Computed values

InGaCl6 (space group C2, monoclinic) was studied in vdW-DF2, where its volume per atom equals 26.6 A^3/atom.

Pt2NiAg3 (space group C2/m, monoclinic) was studied in HSE06, where its volume per atom equals 15.4 A^3/atom.

Cd3MgS2Se2 (space group Cmmm, orthorhombic) (+1% [010] uniaxial strain) was studied in PBEsol, where its volume per atom equals 20.6 A^3/atom.

Sc4AgZn2In (space group R-3m, rhombohedral) was studied in PET-OMat-S (machine-learned potential), where its volume per atom equals 20.3 A^3/atom.

InAl3Sb3As (space group P3m1, trigonal) (biaxially strained by -1% in the (11-20) plane) was studied in CAM-B3LYP, where its volume per atom equals 28.4 A^3/atom.

ScSiSe3 (space group P-31m) was studied in r2SCAN+D3(BJ)+SOC, where its volume per atom equals 24.3 A^3/atom.

Ba2CaSe2F2 (space group P-4m2, tetragonal) was studied in HSE06, where its volume per atom equals 27.0 A^3/atom.

Li2HgSiS2Se2 (space group Fmm2, orthorhombic) was studied in PET-OMat-S+D3(BJ) (machine-learned potential), where its volume per atom equals 21.6 A^3/atom.

HfCo6Ge6 (space group P6/mmm, hexagonal) was studied in PBEsol, where its volume per atom equals 12.7 A^3/atom.

MgIn2HfO6 (space group R-3) was studied in TPSS, where its volume per atom equals 12.6 A^3/atom.

BaLaPd2P2 (space group P-3m1, trigonal) was studied in SevenNet-l3i5 (machine-learned potential), where its volume per atom equals 23.1 A^3/atom.

Rb2Sn2PBi (space group P3m1, trigonal) was studied in HSE06, where its volume per atom equals 36.2 A^3/atom.

SnCl2F (space group I4/mmm, tetragonal) was studied in HSE06, where its volume per atom equals 29.9 A^3/atom.

Within PBEsol, MnPtNiGa (space group F-43m) is found to have a volume per atom of 13.2 A^3/atom.

Pd5Ni4 (space group Immm, orthorhombic) (+1% [100] uniaxial strain) was studied in SevenNet-0 (machine-learned potential), where its volume per atom equals 13.5 A^3/atom.

Be4ZnSe5 (space group I-4m2, tetragonal) was studied in HSE06, where its volume per atom equals 18.1 A^3/atom.

Mg2HgSe2Te (space group Cm, monoclinic) was studied in r2SCAN, where its volume per atom equals 29.5 A^3/atom.

Within PBEsol, TaCoAg (space group Cmcm, orthorhombic) (-1.6% [010] uniaxial strain) is found to have a volume per atom of 14.8 A^3/atom.

Within PET-OMat-S (machine-learned potential), La2Cu2AlGa5 (space group Amm2, orthorhombic) is found to have a volume per atom of 19.5 A^3/atom.

Ta2Mo3 (space group I4/mmm, tetragonal) was studied in PBEsol, where its volume per atom equals 16.1 A^3/atom.

Within AM05, Pb2NbSnO6 (space group P4/mmm, tetragonal) is found to have a volume per atom of 13.7 A^3/atom.

Within PBEsol, Pt3CuGe6 (space group R-3m, rhombohedral) (+1% [0001] uniaxial strain) is found to have a volume per atom of 17.4 A^3/atom.

Within PET-OMat-S (machine-learned potential), Ni6InGaN (space group P42/mmc, tetragonal) is found to have a volume per atom of 11.6 A^3/atom.

Within HSE06, Ag5Se2Cl (space group C2/m, monoclinic) (biaxially strained by +0.8% in the (001) plane) is found to have a volume per atom of 22.8 A^3/atom.

NaInHfF6 (space group P312) (+3% biaxial strain in the (10-10) plane) was studied in PET-MAD-S 1.6 (machine-learned potential), where its volume per atom equals 18.9 A^3/atom.

Ta4Co7Ag (space group R-3m, rhombohedral) (-1% [1-100] uniaxial strain) was studied in EAM (force field), where its volume per atom equals 13.7 A^3/atom.

Within vdW-DF, SrHg2InBi (space group C2/m, monoclinic) (biaxially strained by +1% in the (010) plane) is found to have a volume per atom of 32.1 A^3/atom.

V2WC2 (space group Cmc21, orthorhombic) was studied in PBEsol, where its volume per atom equals 10.2 A^3/atom.

In4GaAlAs6 (space group Cm, monoclinic) (biaxially strained by +1.6% in the (001) plane) was studied in PBEsol, where its volume per atom equals 26.9 A^3/atom.

Within PBEsol, Fe4Co2PtNi3 (space group Amm2, orthorhombic) (at p = 12 GPa) is found to have a volume per atom of 10.7 A^3/atom.

SrMnIrAs2 (space group F222, orthorhombic) (+1.6% [001] uniaxial strain) was studied in optPBE-vdW, where its volume per atom equals 20.5 A^3/atom.

TlInCl6 (space group C2) (-3.6% biaxial strain in the (001) plane) was studied in r2SCAN+D3(BJ), where its volume per atom equals 25.7 A^3/atom.